Calculated properties

When Al substituting for La paired with Zr substituting for La in hexagonal La₂O₃ (charge +1) is calculated with r2SCAN meta-GGA, the Q_O (Bader, single atom at r = 0.9 Å from the defect centre) is -1.49 e, the Q_O (Bader, single atom at r = 2.1 Å from the defect centre) is -1.52 e, the mean Bader charge on 2 O atoms at 2.6 Å from the defect centre is -1.38 e, the mean Bader charge on 2 O atoms at 2.9 Å from the defect centre is -1.52 e, the mean Bader charge on 2 O atoms at 3.0 Å from the defect centre is -1.42 e and the mean Bader charge on 2 La atoms at 3.1 Å from the defect centre is 2.09 e.
We ran RPBE//rev-vdW-DF2 on an adlayer of CuCp on Al/Cu-terminated θ-CuAl2(101) (1.41 nm² cell) (remark: not checked against measurements) and found that its E_f per adsorbate at 0.7 nm⁻² (average, referenced to Cu(s), CH₄(g) and H₂(g)) is 6.44 eV, its E_f per adsorbate at 1.4 nm⁻² (average, referenced to Cu(s), CH₄(g) and H₂(g)) is 6.55 eV, its E_f per adsorbate at 3.6 nm⁻² (average, referenced to Cu(s), CH₄(g) and H₂(g)) is 6.95 eV and its E_f per adsorbate at 4.3 nm⁻² (average, referenced to Cu(s), CH₄(g) and H₂(g)) is 7.17 eV.
When the cleavage of the Si–Ge bond by aqueous NH₂O⁻ in the SiH₃-GeH₃ cluster model of SiGe (3 further explicit waters, etchant at 1 mol/L, associative path) is calculated with ωB97M-V/C-PCM//B3LYP-D4 (remark: this method missed its lab check), the G(reactant complex) − G(separated reactants) at 25 °C is 38.2 kJ/mol, the free energy of the Si–O bond-forming transition state TS1 relative to the isolated reactants at 25 °C is 38.2 kJ/mol, the ΔG(INT1, adduct) at 25 °C relative to separated reactants is -5.8 kJ/mol, the second-intermediate free energy referenced to the free reactants (bond broken, entering group bonded to the centre, 25 °C) is -5.5 kJ/mol, the Gibbs free energy of TS3 (H transfer) relative to the separated reactants at 25 °C is 37.6 kJ/mol and the Gibbs free energy of the product complex relative to the separated reactants at 25 °C is -66.8 kJ/mol.
We ran r2SCAN+rVV10 on layered hexagonal (held flat) AlN with In on 16.7% of the cation sites and Gd on 16.7% of the cation sites (stress-free, one quasi-random Al32In8Gd8N48 cell) and found that its V per cation is 23.84 Å³ and its c-to-a ratio is 1.310.
When a single O atom inserted into amorphous Ni₅₀Zr₅₀ (mean over cells, no tunneling) is calculated with r2SCAN + harmonic transition-state theory (remark: not checked against measurements; a site's energy may be too low, if the glass itself settled; a most stable site has a host atom moved to another place, and a lower one may have been missed; for H in metallic glasses such barriers are mostly above the measured ones; a learned potential made the glass; may be off by several orders of magnitude), the log₁₀(D/m² s⁻¹) at 25 °C is -36.2, the log₁₀(D/m² s⁻¹) at 100 °C is -30.3 and the log₁₀(D/m² s⁻¹) at 400 °C is -19.7.
When a C atom (bonded to 2 F and C, and to Si of the surface) of intact adsorbed hexafluorobutadiene on uncovered (100) face of Si₀.₅Ge₀.₅, reconstructed into asymmetric dimers with primitive (2×2) periodicity (coverage 0.82 per nm²) is calculated with PBEsol ΔSCF on r2SCAN+rVV10 geometries (remark: not checked against measurements; one random arrangement of the alloy), the C 1s binding energy minus that of C bonded to 2 F and C in gaseous C₄F₆ is -2.55 eV.
We ran rev-vdW-DF2 on the reaction Si2H6* → SiH3SiH2* + H* on Si-terminated HfSi(210) (axes b < c < a) (remark: not checked against measurements; an adsorbate has partly split) and found that its surface reaction energy ΔE, each adsorbate in its own cell is -0.22 eV.
When O on N's site next to a vacancy of Ga in wurtzite GaN [P63mc] (net spin 2 μB at charge 0 and 1 μB at charge -1) is calculated with HISS (remark: the spin is unsure), the generalised configuration coordinate offset ΔQ between the 0 and -1 charge states is 1.80 amu^½ Å and the largest shift in atomic position between the relaxed 0 and -1 charge states is 0.11 Å.